First-principles data

Σ43 (335)[1-10] symmetric tilt grain boundary in diamond-cubic Ge by r²SCAN (remark: may depend on the cell's size) => minimum Ge-Ge distance 2.40 Å